Calculated properties

| Formula | Space group | Method | Modulus of rigidity (G) [GPa] | Young's modulus [GPa] | lab value |
|---|---|---|---|---|---|
| cubic ordered Hf0.5Ti0.5W2 | F-43m, no. 216 | r2SCAN | 99 | 259 | - |
| tetragonal Ag2GaMnSe4 | I-4, no. 82 | r2SCAN+rVV10 | 10 | 28 | - |
| MgCoO2 | P4/m | r2SCAN+U | 105 | 264 | - |
| orthorhombic MoO6RbV | Pnma, no. 62 | r2SCAN | 21 | 55 | - |
| tetragonal In2S4Sr | I422, no. 97 | r2SCAN+rVV10 | 21 | 54 | - |
| trigonal AlBe3CuO5 | P3m1, no. 156 | r2SCAN | 125 | 313 | - |
| MgAl2GeAs4 | I-42m | r2SCAN | 37 | 93 | - |
| hexagonal Ba2Cl2KP | P6_3mc, no. 186 | r2SCAN+rVV10 | 14 | 36 | - |
| Ni2O4Si spinel | - | r2SCAN+U | 110 | 283 | shear modulus = 106 GPa (spinel, single crystal, 298 K) |
| monoclinic Pb6S5 | C2/m, no. 12 | r2SCAN+rVV10 | 19 | 51 | - |
| tetragonal Ni2RuV5 | P4/mmm, no. 123 | r2SCAN | 78 | 208 | - |
| orthorhombic ordered Ga0.25Al0.75N | Pmn2_1, no. 31 | r2SCAN+rVV10 | 127 | 317 | - |
| TlV3O6 | P21/m | r2SCAN | 20 | 52 | - |
| half-Heusler NbRuSb | - | r2SCAN+rVV10 | 74 | 197 | - |
| α-Li3N | - | r2SCAN | 37 | 90 | - |
| tetragonal SiTaZr2 | P4_2/n, no. 86 | r2SCAN | 69 | 177 | - |